Computed values

1. a-SiO2 surface at a coverage of 4.1 OH/nm², band of the O-H stretch of hydrogen-bonded OH bonded to Si (one mode per cell) at the reacting site before the step O-H* + O-HfBr3* → (O)2HfBr2* + HBr (earlier: HfBr4 binds at O-H and loses Br as HBr), in-plane cell area of 1.5 nm²: r²SCAN+rVV10 (remark: one small patch, and a learned potential made the glass) avg. bond length (stretching bonds) 0.975 angstrom, Cartesian force constant of the bonded pair projected onto the bond axis 43.3 eV/Å², H···O hydrogen-bond length 1.83 angstrom